According to DFT (PBEsol), the band of the O-H stretch of weakly hydrogen-bonded OH bonded to Si (4 modes per cell) at the reacting site before the step O-MoOCl3* + NH3 → O-MoOCl2(NH2)* + HCl (earlier: MoOCl4 binds at O-H and loses Cl as HCl) on α-cristobalite SiO2(101) with a single-silanol density of 4.9 nm⁻² (A_cell = 1.6 nm²) (remark: such values missed their lab check in r2SCAN+rVV10) has a harmonic band position averaged over modes with intensities as weights of 3593 cm^-1.

At the HSE06-D3//r²SCAN+rVV10 level, Mo(CO)6 adsorption on Si0.5Ge0.5(100), each dimer OH-terminated at Si and H-terminated at Ge, in an alternating (zigzag) arrangement along the row (molecular adsorbate, areal density 0.82 nm⁻²) (remark: not checked against measurements; one random arrangement of the alloy) shows an adsorbate binding energy E_b (more negative = stronger binding) of -0.69 eV.

At the HSE06 ΔSCF on r²SCAN+rVV10 geometries level, a C atom (bonded to H and 2 C, and to Si of the surface) of intact adsorbed Pt(MeCp)Me3 on clean Si(100)-p(2×2) surface with asymmetric dimers (adsorbed at a surface density of 0.85 × 10¹⁴ per cm²) (remark: not checked against measurements; partly dissociated, with a bond stretched by over 18%; at best metastable, as a reacted form is lower) shows a core-level C 1s binding-energy shift (relative to C bonded to H, 2 C and Pt in gaseous Pt(MeCp)Me3, 1.41, 1.43 and 2.33 Å from its heavy neighbours) of -0.89 eV.

According to r²SCAN ΔSCF on r²SCAN+rVV10 geometries, a Ti atom (in Cl3Ti; bonded to 3 Cl, and to O and F of the surface) of reacted TiCl4 (split into Cl3Ti (on F, O and Zn) and Cl (on Zn)) on fluorinated wurtzite ZnO(10-10), with 11.9 F per nm² (coverage 0.75 per nm²) (remark: not checked against measurements; the surface is metastable, as it has a lower form; other products may be lower; less sure for a transition metal in a compound) has a Ti 2p3/2 CLS in the initial-state approximation, relative to Ti bonded to 4 Cl in an isolated TiCl4 molecule of 1.26 eV.

At the binary-encounter-Bethe (BEB) theory on G0W0 levels//ωB97X-D3(BJ) level, gaseous AlMe2(SiCl3) (name: dimethyl(trichlorosilyl)aluminium) (remark: not checked against measurements) shows a 10 eV total electron ionisation (EI) cross-section of 0.0391 Å², a 12 eV total electron ionisation (EI) cross-section of 0.623 Å², a 15 eV total electron ionisation (EI) cross-section of 3.39 Å², a 20 eV total electron ionisation (EI) cross-section of 9.25 Å², a 30 eV total electron ionisation (EI) cross-section of 16.8 Å² and a 50 eV total electron ionisation (EI) cross-section of 22.3 Å².

At the level of a mean-field microkinetic model on r²SCAN+rVV10//rev-vdW-DF2 (worse than guessing on published processes), thermal ALD of MoSi2 on Mo/Si-terminated tetragonal MoSi2(110) from MoO2Cl2, then SiH3Cl (doses: 10 Pa for 2 s then 100 Pa for 10 s, with 5 s purges) (remark: this model missed its lab check; some by-products' volatility is assumed; no growth of MoSi2, with solid SiO2 favoured; that may be false, as this functional puts deposition too far uphill; not yet steady) shows a net growth per cycle (GPC) of Mo at 200 °C of 0.0069 atoms/nm² and a net growth per cycle (GPC) of Si at 200 °C of 0.014 atoms/nm².

At the r²SCAN with semicore states level, an O atom (bonded to 4 In at 2.07 to 2.27 Å) in amorphous In-Ga-Zn oxide (In:Ga:Zn = 10:1:1) (defect-free, quenched sample 7) (remark: such values missed their lab check; a learned potential made the glass) shows a ¹⁷O quadrupolar coupling constant C_Q of 2.17 MHz.

According to DFT (r2SCAN), an O atom (bonded to 1 In and 2 Ga; 3.23 Å from the defect) at interstitial H (charge -1; as H on metal; nearest metals Ga at 1.7 Å, In at 1.9 Å, In at 2.4 Å, Ga at 2.9 Å and Ga at 3.4 Å) in amorphous InGaO_x (In/Ga = 1/2) (remark: such values missed their lab check; a learned potential made the glass; usually not the lowest form at this charge) has a ¹⁷O quadrupolar coupling constant C_Q of 5.33 MHz and a quadrupole asymmetry parameter η of 0.24.

At the PBE0-D3(BJ)/SMD//B3LYP-D4 level, the cleavage of the Si-P bond of SiF3-PH2 by water in aqueous solution, with phosphorus-doped silicon represented by this cluster (associative mechanism, in pure water, 3 extra water molecules treated explicitly) (remark: this method missed its lab check; the change with temperature is unreliable) shows a base-10 logarithm of the per-bond Eyring rate (s⁻¹) in neat water at 80 °C of 6.3 and a base-10 logarithm of the per-bond Eyring rate (s⁻¹) in neat water at 160 °C of 6.0.

At the PBEsol on r²SCAN geometries level, Rh_Pt at the (111) CTB in cubic platinum in Fm-3m, No. 225 (remark: not checked against measurements) shows an E_seg at the site nearest the fault plane, negative for binding of 0.007 eV and a ΔE_seg (most favorable site near the fault, negative = segregation favored) of -0.013 eV.

According to r²SCAN+rVV10//rev-vdW-DF2, the surface reaction TaF5* → TaF4* + F* over Si-terminated TaSi2(10-12) with a preadsorbed F density of 15.7 per nm² (lateral cell area: 1.53 nm²) (remark: the same calculation in rev-vdW-DF2 missed its lab check on clean surfaces' barriers; the surface itself rearranges; the layer rearranges into a lower form than its reference; an adsorbed state may be short-lived; it may split as it lands; the layer has a lower arrangement that the search missed; counts from the reactant's rearranged layer; the search may have missed a lower arrangement of the layer; may include a further rebuilding of the surface) has an E_TS − E_IS, with the adsorbed reactant as initial state of 0.64 eV.

According to rev-vdW-DF2, CH3NC(CH3)O adsorbed on the Co(0001) surface has a shortest N–Co bond length between adsorbate and surface of 2.14 Å, a shortest O–Co bond length between adsorbate and surface of 1.95 Å, a longest carbon-nitrogen bond length in the adsorbate of 1.47 Å, a C–C bond length in the adsorbate of 1.50 Å and an intra-adsorbate C–O bond length of 1.27 Å.

At the optB88-vdW//rev-vdW-DF2 level, the elementary step AlH(CH3)2* → Al(CH3)2* + H* on RhAl(110) (Al/Rh termination, Rh precoverage 15.8 nm⁻²) (lateral cell area: 1.01 nm²) (remark: the same calculation in rev-vdW-DF2 missed its lab check on clean surfaces' barriers; an adsorbed state may be short-lived; the top lies below the separated reactants or products) shows a transition-state energy relative to the separately adsorbed products of -0.10 eV.

According to rev-vdW-DF2 + harmonic transition-state theory, outward migration of fluorine at Rh(100) (1.7 F·nm⁻², most stable 2.15–4.3 Å subsurface site → most stable surface site) (remark: not checked against measurements; the saddle leads to a state with a displaced host atom) has a base-10 logarithm of the rate constant in s⁻¹ at 200 °C of 12.8, a base-10 logarithm of the rate constant in s⁻¹ at 300 °C of 12.8 and a base-10 logarithm of the rate constant in s⁻¹ at 400 °C of 12.9.

According to DFT (r2SCAN), a free-standing 1.23 nm thick (001) film of PdSi in Pnma (16 atomic layers, both faces Si-terminated and cut 0.73 Å above the next Pd layer) (remark: this method missed its lab check on elements' work functions) has a work function Φ of 4.62 eV.

At the r²SCAN ΔSCF on r²SCAN+rVV10 geometries level, a Cl atom (bonded to Si; accepting an H bond from O) of intact adsorbed SiCl4 on hydroxylated monoclinic ZrO2 (-111) facet with 4.5 μ-OH groups per nm² (adsorbed at a surface density of 0.75 × 10¹⁴ per cm²) (remark: its lab check passed, but had no case like this; partly dissociated, with a bond stretched by over 18%; a bond of the surface opens) shows a Cl 2p3/2 core ionization energy (relative to the vacuum level of the surface with no adsorbate, calibrated using one experimental peak) of 203.32 eV.

According to r²SCAN-D4/SMD//B3LYP-D4 with no outer waters, the reaction of [TaO(OH)3(H2O)2] with C6H6O3 in water to give [Ta(C6H5O3)(OH)4] and 2 H2O (ligand, in any protonation state: maltolate) (remark: not checked against measurements, and ωB97M-V/SMD's mean absolute error on binding constants is 9.3 log units) has a log_10 K (25 °C) of 9.8.

At the harmonic transition-state theory on optB88-vdW//rev-vdW-DF2 level, the reaction Ti(CH3CH(CH3)O)4* → Ti(CH3CH(CH3)O)3(CH3C(CH3)O)* + H* on Si/Ti-terminated C54-TiSi2(131) (axes a < b < c) (remark: the same calculation in rev-vdW-DF2 missed its lab check on barriers) shows a log10 k_f(200 °C) in s⁻¹ of 0.3, a log10 k_f(300 °C) in s⁻¹ of 2.5, a log10 k_f(400 °C) in s⁻¹ of 4.0, a 300 °C reverse rate constant per site at unit coverages, log10(k/s⁻¹) of 5.1 and a log10 γ at 300 °C, γ = reaction probability per gas-surface collision of 0.0.

At the r²SCAN+rVV10 level, wurtzite GaN doped with 4.17% Dy on the cation sites (σ = 0, Ga46Dy2N48 SQS (one configuration), homogeneous P reversal, wurtzite → h-BN-like → inverted wurtzite) (remark: this method missed its lab check; real films switch at far lower fields) shows a forward intrinsic coercive field (maximum-slope estimate from the switching path) of 38.9 MV/cm and an intrinsic coercive field for backward switching, from the steepest slope of the energy path of 38.9 MV/cm.

According to hybrid DFT (HSE06), the (Nb_Sn–Zn_Sn) defect complex in cassiterite (stannic oxide) (ground-state configuration in each charge state) (remark: the supercell may bias an open shell's anisotropy; not checked against measurements) has a formation enthalpy change ΔH_f of the defect (q = +1, E_F = E_VBM) at -1.5% hydrostatic volumetric strain of 19 meV, a formation enthalpy change ΔH_f of the defect (q = +1, E_F = E_VBM) at +1.5% hydrostatic volumetric strain of -30 meV, an E_form(ε_biax = -2%) − E_form(ε_biax = 0), (001) plane, q = +1, E_F = E_V of 35 meV, an E_form(ε_biax = +2%) − E_form(ε_biax = 0), (001) plane, q = +1, E_F = E_V of -92 meV, a change in defect formation energy at -1% strain under uniaxial stress along [100] for charge state +1, most favorable orientation, Fermi level at the VBM of -3 meV and a change in defect formation energy at +1% strain under uniaxial stress along [100] for charge state +1, most favorable orientation, Fermi level at the VBM of -16 meV.

According to transition-state theory on r²SCAN+rVV10, the reaction Cl* + SiH3* → SiH3Cl (ligand's removal by a reducing agent's fragment; following SiH3Cl → SiH3* + Cl*; the grafted Si is bonded to one Al of the surface) on Al(111) clean surface (lateral cell area of 1.10 nm²) (remark: not checked against measurements) has a log k (base 10, s⁻¹), 100 °C of -3.6, a log k (base 10, s⁻¹), 200 °C of -0.3, a log k (base 10, s⁻¹), 300 °C of 1.8 and a log k (base 10, s⁻¹), 400 °C of 3.3.

At the r²SCAN on HSE06 geometries level, the (Ge_Y–Ge_Y) defect complex in cubic yttrium(III) oxide in Ia-3, No. 206 (charge -1, spin 1/2, on the Y site with 6 O at a mean 2.28 Å and the Y site with 6 O at a mean 2.28 Å, about C1 symmetry, nucleus: O with 3 Y at 2.17 to 2.21 Å, 2.75 Å from the atom with the most spin) (remark: this charge is never the stable one) shows an electric quadrupole interaction constant eQV_zz/h of O-17 of 0.99 MHz and a net unpaired spin inside the atomic Voronoi polyhedron of 0.034 electrons.

At the ωB97M-V/SMD//B3LYP-D4 level, Si–Si bond cleavage by water in the Si cluster model Si(SiH3)F2-SiH3 in the aqueous phase (associative mechanism, in pure water, 6 extra water molecules treated explicitly) (remark: this method missed its lab check) shows a gas-phase ΔE_el part of the activation Gibbs energy at 25 °C of 66.2 kJ mol⁻¹, a solvation part of ΔG_act (continuum model, T = 25 °C) of -52.0 kJ mol⁻¹, a zero-point component ΔE_ZPE of the Gibbs activation energy at 25 °C of 1.7 kJ mol⁻¹, a thermal enthalpy term in the activation free energy at 25 °C of -2.0 kJ mol⁻¹ and an entropy correction (-TΔS) to the Gibbs activation energy at 25 °C of 52.2 kJ mol⁻¹.

According to LAK on r²SCAN geometries, an O atom (bonded to 1 In and 3 Zn; 3.22 Å from the defect) at an O vacancy holding one H (charge +1; as H on metal; the missing O was bonded to 3 In and 2 Zn; nearest metals Zn at 1.9 Å, In at 2.1 Å, In at 2.5 Å, In at 2.7 Å and Zn at 2.7 Å) in amorphous In-Zn oxide (In:Zn = 1:2) (remark: such values missed their lab check; a learned potential made the glass; the sign means little, as η is near 1) has a ¹⁷O quadrupolar coupling constant C_Q of -2.49 MHz.

According to rev-vdW-DF2, CHOH(a) → CH(a) + OH(a) at the Al-terminated Ni2Al3(10-11) surface (remark: not checked against measurements) has an energy of reaction with all species adsorbed separately of -2.78 eV.

At the HISS level, O interstitial near the m-ZrO2(001)/a-SiO2 interface (3.6 Å into the monoclinic ZrO2 from interface 1, bonded to 1 O + 3 Zr at charge +2, bonded to 3 Zr at charge -2, Fermi level at the VBM of monoclinic ZrO2, against O2 molecules) (remark: one site in one model; the defect moves or rebonds away from this site; not checked against measurements) shows a formation energy of the 0 charge state of 1.56 eV.

According to r²SCAN + harmonic transition-state theory, a regular O atom near the interface of Al2O3 on As-terminated In0.5Ga0.5As(001) (1.5 Å into the amorphous Al2O3 from interface 1, the upper As-terminated (001) face of In0.5Ga0.5As against Al2O3, total charge +1, reaction: H in a bond of the channel → H on the interface's O) (remark: one path at one site in one model; an end point may not be fully relaxed; more than one step, with one saddle converged; only H's modes are counted; no tunnelling; not checked against measurements) has a H/D KIE for the reverse step at 125 °C of 4.5 and a H/D KIE for the reverse step at 400 °C of 2.5.

According to RPBE//rev-vdW-DF2, ligand detachment on Al-terminated NiAl(100) (Al(N(CH3)3) → Al + N(CH3)3, all species adsorbed) (remark: this method puts whole depositions too far uphill) has an energy of reaction with all species adsorbed separately of 0.32 eV.

At the rev-vdW-DF2 level, CH2CH2I adsorbed on the Ir(111) surface with 1.9 preadsorbed Cp ligands per nm² (lateral cell area: 1.61 nm²) (remark: this method missed its lab check on clean surfaces; the layer has a lower arrangement that the search missed) shows a formation energy (gas-phase references: CH4, HI, H2) of 0.65 eV.

At the DFT (r2SCAN) level, InAlP2 (P-4m2) with O on 1.56% of the P sites (3.4×10²⁰ cm⁻³) (ordered alloy, periodic array of neutral dopants, at the undoped r2SCAN lattice, no spin-orbit coupling) (remark: not checked against measurements; other states lie between the host-like edges) shows a calculated change in E_g with doping (host-like valence edge to host-like conduction edge) of 0.060 eV.

According to rev-vdW-DF2, an ordered monolayer of the amine C12H27N (R-NH2 → RNH2*, R = dodecyl) on bare rutile GeO2(110) (remark: not checked against measurements; sensitive to the slab's thickness; a small difference, which magnifies errors) has a ΔE_rxn per additional molecule for a coverage change from 2.80 to 3.74 nm⁻² (exothermic if negative) of -1.6 eV.

At the PBEsol ΔSCF on HSE06 geometries level, a Ga atom (bonded to 3 N at 1.86 to 1.87 Å; 2.4 Å from the defect's centre; 3.4 Å into the GaN from the interface at the Ga face (0001) of GaN) at an N vacancy (charge +3; 4.2 Å into the GaN from the interface at the Ga face (0001) of GaN) in a stack of Al0.25Ga0.75N coherently grown on (0001)-oriented GaN (remark: atoms' shifts narrowly missed their lab check; one small model of the interface; the alloy is an ordered stand-in; a final state kept from drawing electrons into an empty level) shows a Ga 2p binding energy shift referenced to the average in the interior of defect-free GaN of 1.72 eV, a ΔE_init(Ga 2p) relative to the mean binding energy inside defect-free GaN of 1.95 eV and a final-state contribution to the Ga 2p binding-energy shift relative to the mean line inside defect-free GaN of -0.23 eV.